Computed values

Q: What does r2SCAN give for the (100) surface of Ti3AuAl2 [Cmmm] (7.8 Å film)?
A: The mean distance to the closest neighbouring atom is 2.699 Å, the z_max − z_min of the slab's atomic positions is 5.895 Å and the min. internuclear distance is 2.656 Å.

Task: estimate the PBEsol result for a (010) film of MgCdHgS3 (about 8 Å thick ({100} on the underlying tetragonal axes), with Se for the outermost S).
Answer: mean distance to the closest neighbouring atom 2.484 Å, thickness d from the bottommost to the topmost atom 6.946 Å and substituent–host NN distance in the slab 2.495 Å

Task: estimate the PBEsol result for a (110) slab of InAu₂Gd [Fm3̄m] (4.9 Å film).
Answer: mean distance to the closest neighbouring atom 2.890 Å, z_max − z_min of the slab's atomic positions 2.714 Å and min. internuclear distance 2.865 Å

Task: estimate the r2SCAN result for a (110) slab of Ni₃La₃Ge₂ [Cmcm] (7.8 Å film).
Answer: mean distance to the closest neighbouring atom 2.584 Å, z_max − z_min of the slab's atomic positions 5.962 Å and min. internuclear distance 2.391 Å

Q: What does PBEsol give for the (001) surface of PuSb [Fm-3m] (9.2 Å film)?
A: The mean distance to the closest neighbouring atom is 3.044 Å, the z_max − z_min of the slab's atomic positions is 6.290 Å and the min. internuclear distance is 3.008 Å.

Task: estimate the r2SCAN result for a (001) slab of Hf₂MgO₅ [Cmcm] (15.5 Å film).
Answer: mean distance to the closest neighbouring atom 1.972 Å, z_max − z_min of the slab's atomic positions 14.49 Å and min. internuclear distance 1.832 Å

Q: What does HSE06 give for a (010) slab of Cd₃Mg₂STe₄ [Cm] (4.5 Å film)?
A: The mean distance to the closest neighbouring atom is 2.612 Å, the z_max − z_min of the slab's atomic positions is 3.175 Å and the min. internuclear distance is 2.360 Å.

Q: What does r2SCAN give for a (010) slab of Y₆SbTe₃S₂ [C2/m] (18.5 Å film)?
A: The mean distance to the closest neighbouring atom is 2.869 Å, the z_max − z_min of the slab's atomic positions is 17.10 Å and the min. internuclear distance is 2.742 Å.